At the DFT (r2SCAN) level, Cs2HfTe2Se (Cmc21) shows a computed energy band gap of 1.53 eV. At the hybrid DFT (HSE06) level, Cs3As (cesium arsenide) (Fm-3m) shows a computed energy band gap of 1.52 eV. At the r2SCAN+rVV10 level, CaZrF6 (calcium zirconium fluoride) (Pmn21) shows a computed energy band gap of 6.72 eV. At the hybrid DFT (HSE06) level, Mg(BrO3)2 (Fdd2) shows a computed energy band gap of 5.60 eV.